First-principles data

Crystal & Space group & System & Functional & Result \\
\hline
indium scandium oxide In$_3$ScO$_6$ & R3, #146 & - & DFT-LDA & calculated band gap E$_g$ 1.89 eV \\
intermetallic Cu$_6$InSn & P4/mmm, #123 & -1% (001) biaxial strain & PBE+D3(BJ) & volume 13.9 Å3/atom \\
TiNbGe2Si2 & F222 & - & PET-MAD-S 1.6 (machine-learned potential) & heat of formation -0.44 eV/atom \\
palladium nickel silicide PdNiSi$_2$ & Pmn2$_1$, #31 & +3% strain along the [001] axis, no transverse cell relaxation & r2SCAN meta-GGA & calculated band gap E$_g$ 0.00 eV \\
cesium calcium nickel fluoride Cs$_4$CaNi$_3$F$_{12}$ & R-3m, #166 & - & r2SCAN meta-GGA & largest on-site spin moment 1.760 μB \\
intermetallic TiIrAl & P3m1, #156 & - & PET-OMat-S (machine-learned potential) & arithmetic mean of the Voigt and Reuss shear moduli 65.33 GPa; Young's modulus (Voigt–Reuss–Hill average) 169.9 GPa; elastic constant C$_{11}$ 248.2 GPa; elastic constant C$_{12}$ 63.13 GPa; elastic constant C$_{13}$ 93.63 GPa; elastic constant C$_{33}$ 291.3 GPa \\
ordered Mg$_{0.75}$Zn$_{0.25}$Se & Cm, #8 & - & GGA-PBE & mean bond length between the Se site and its 4 nearest neighbours 2.569 Å \\
tantalum disulfide & - & sheet, in-plane strain: -1.2%, biaxial & GGA-PBEsol & density of states within about 0.2 eV of the Fermi energy 0.719 states/eV per atom; E$_{strain}$ 4.822 meV/atom; mean normal membrane stress (tension positive) -2.084 N/m \\